First-principles data

At the r²SCAN+U+rVV10 level, grattarolaite (Fe3O3(PO4)) (space group R3m, #160) shows a magnetic moment of 0.00 μB/atom.